Simulation summary

[DFT-r2SCAN] rhombohedral Ti₇V₁₆SiO₅₆ (R3̄, #148): density = 2.85 g/cm³, energy above competing phases = 8 meV/atom, cohesive energy = 6.12 eV/atom